Simulation summary

When gas-phase fragmentation of the Mo(C4H6)(CO)2⁻ anion to Mo(C4H6)(CO)⁻ and neutral CO (ligand: butadiene) is calculated with ωB97M-V//ωB97X-D3(BJ) (remark: not checked against measurements; a ground state's spin is unsure), the dissociation energy at 0 K is 2.35 eV. When the jump of one matrix aluminum atom into an adjacent vacant aluminum site in Al3Zr (zirconium trialuminide) (space group Pm-3m, no. 221) (2.89 Å jump with fractional vector 0.5, 0.5, 0) is calculated with RPBE + a wind-force scattering model (remark: the same calculation in r2SCAN missed its lab check; its sign is often wrong in transition metals), the electron-wind coefficient K, the wind's effective charge times the resistivity (negative if pushed along the electron flow) (current along the jump) is -44 μΩ cm. We ran r2SCAN on HSE06 geometries on the F–vacancy complex (FO–VN) in Si2N2O (disilicon dinitride oxide) (space group Cmc21, no. 36) (charge -1, spin 1/2, about C1 symmetry, nucleus: Si with 3 N at 1.75 to 1.77 Å and 1 Si at 2.51 Å, 2.51 Å from the atom with the most spin) (remark: the isotropic part lacks core polarization) and found that its isotropic ²⁹Si hyperfine coupling a is -524 MHz and its axial ²⁹Si hyperfine coupling b (A∥ = a + 2b) is -21.9 MHz. We ran HSE06 band edges on the r2SCAN+rVV10 line-up on a ferroelectric Pca2_1 Hf0.5Zr0.5O2(001) film sandwiched between Ti-terminated TiN(111) electrodes under short-circuit conditions (8 cation planes thick, ordered alloy, rock-salt TiN strained to fit the film, abrupt single-domain model, polarization counted from cubic fluorite, with Ti in place of all the outermost cations at its top interface, polarized away from the top interface) (remark: this method missed its lab check; the film became distorted at an interface) and found that its electron barrier (interface that the polarization points away from) is 1.70 eV, its electron barrier (interface that the polarization points toward) is 0.91 eV, its hole barrier (interface that the polarization points away from) is 4.03 eV and its hole barrier (interface that the polarization points toward) is 4.83 eV. When the reaction [C4H10O3P]H* + Hf(NMe2)4 → [C4H10O3P]Hf(NMe2)3* + HNMe2 (Hf(NMe2)4 = tetrakis(dimethylamido)hafnium) at a full inhibitor layer of butylphosphonic acid (bound by BuPO3H2 + OH* → PC4H10O3* + H2O; 4.5 per nm²) on monoclinic ZrO2(-111), hydroxylated (4.5 bridging OH per nm²) (1.33 nm² cell, gas at 10 Pa) is calculated with transition-state theory on optB88-vdW//r2SCAN+rVV10 (remark: not checked against measurements; a product has no bond to the surface, and might desorb; an unconfirmed saddle; other bonds change too; the reference layer relaxed to a lower form; with estimated vibrations), the log10 of the reverse rate constant in s⁻¹ (250 °C) is 0.8. We ran PBEsol on HSE06 geometries on a Ru interstitial (Ru_{i}) in silicon-I (charge -1, spin 1/2, about D2d symmetry, nucleus: Si with 4 Si at 2.35 to 2.36 Å, 4.51 Å from the atom with the most spin, mean of 8 alike) (remark: the isotropic part lacks core polarization) and found that its isotropic ²⁹Si hyperfine coupling a is -15.8 MHz and its axial ²⁹Si hyperfine coupling b (A∥ = a + 2b) is -1.25 MHz. We ran RPBE on the Si adatom on Si-terminated C49 TiSi2(010) (ideal cut, lowest-energy termination) (remark: not checked against measurements; this ideal face wouldn't be stable in equilibrium) and found that its effective formation energy (against the bulk, stoichiometric crystal at 300 °C) is -0.74 eV. When (In, Nb)-codoped t-ZrO2 (P42/nmc) with dopants on 3.12% and 3.12% of cation sites, respectively (stress-free, one quasi-random Zr30InNbO64 cell) is calculated with HSE06 on r2SCAN+rVV10 geometries (remark: the same calculation in r2SCAN+rVV10 missed its lab check), the energy relative to the polar Pca21 phase is 29.3 meV per formula unit. When the In–H complex (In_{Sn}–H_{i}) in rutile tin dioxide (charge 0, C1 symmetry, local vibrational mode: the highest of 3, mainly a stretch of O-H) is calculated with HSE06 at r2SCAN's lattice, the harmonic wavenumber is 3520 cm-1. We ran PBEsol ΔSCF on r2SCAN+rVV10 geometries on a Si atom (in C3H9Si; bonded to 3 C, and to 3 Mo of the surface) of the adsorbed product of the step SiMe3(NMe2) → SiMe3* + NMe2* on clean Mo(110) (coverage 0.89 per nm²) (remark: its lab check passed, but had no case like this; the product may have lower forms) and found that its core-level Si 2p3/2 binding energy (from the Fermi level, calibrated to one measured line) is 99.92 eV. When the reaction PH3* → PH2* + H* on Ni/Si-terminated NiSi(111) is calculated with harmonic transition-state theory on RPBE//rev-vdW-DF2, the log10 of the forward rate constant in s⁻¹ (200 °C) is 9.0, the log10 of the forward rate constant in s⁻¹ (300 °C) is 9.6, the log10 of the forward rate constant in s⁻¹ (400 °C) is 10.0, the log10 of the backward rate constant in s⁻¹ (300 °C, per site at unit coverages) is 2.2 and the log10 of the reaction probability per collision from the gas (300 °C) is -4.2. We ran ωB97M-V//ωB97X-D3(BJ) (ωB97X-V for some structures) on the vapor-phase reaction between Ni(dmap)2 and a free H atom that yields Ni(CH3N(CH2)CH2CH(CH3)O)(dmap) and H2 (dmap: 1-dimethylamino-2-propoxide) (remark: this method missed its lab check on transition metals' reaction enthalpies; spin-contaminated) and found that its reaction enthalpy at 298 K is -49.7 kJ/mol, its Gibbs energy of reaction at 100 °C and 1 bar is -65.6 kJ/mol, its Gibbs energy of reaction at 200 °C and 1 bar is -69.6 kJ/mol, its Gibbs energy of reaction at 300 °C and 1 bar is -73.5 kJ/mol and its Gibbs energy of reaction at 400 °C and 1 bar is -77.4 kJ/mol. When the surface dissociation step CH2NCCH* + * → CHCNCH* + H* on Al/Co-terminated CoAl(110) is calculated with optB88-vdW//rev-vdW-DF2 (remark: not checked against measurements), the reaction energy (each species adsorbed separately) is -0.48 eV. We ran LAK on r2SCAN geometries on an O atom (bonded to 1 In, 1 Ga and 2 Zn; 3.24 Å from the defect) at interstitial H (charge -1; as H on metal; nearest metals In at 1.8 Å, Zn at 1.8 Å, In at 2.8 Å, Zn at 2.8 Å and Zn at 3.0 Å) in a-InGaZnO (In:Ga:Zn = 3:1:2) (remark: such values missed their lab check; a learned potential made the glass; usually not the lowest form at this charge; includes a lasting rearrangement of the glass) and found that its quadrupole coupling C_Q of ¹⁷O is -2.67 MHz. We ran r2SCAN meta-GGA on interstitial Li diffusion in WSi2 (tungsten disilicide) (space group I4/mmm, no. 139) and found that its Bader charge of Li (in the lowest state) is 0.72 e, its magnetic moment of Li (in the lowest state) is 0.0 μB, its relaxation volume (in the lowest state) is 10.3 Å³, its shortest Li-Si distance (in the lowest state) is 2.00 Å and its shortest Li-W distance (in the lowest state) is 2.53 Å. When the gas-phase dissociative electron attachment e⁻ + NFBr → NF + Br⁻ is calculated with B2GP-PLYP-D3(BJ)//ωB97X-D3(BJ) (remark: not checked against measurements), the thermochemical threshold energy at 0 K is -1.90 eV.